At the rSCAN level, Al2AsP [P-4m2] shows a mixing energy relative to AlAs and AlP in the F-43m structure of 7.211 meV atom⁻¹.